Computed values

## CuGa₂(SeO₃)₄ in P2₁/c
r²SCAN+U+rVV10 results
energy above the convex hull: 0.0 meV per atom
crystal density: 4.61 g/cm3

## orthorhombic cesium lead tribromide
r²SCAN+rVV10 results
B/G: 2.14
longitudinal sound velocity: 2.41 km/s
shear wave velocity: 1.29 km/s
average speed of sound: 1.44 km/s
characteristic Debye temperature Θ: 129 K
glass limit of κ_lat: 0.25 W/m·K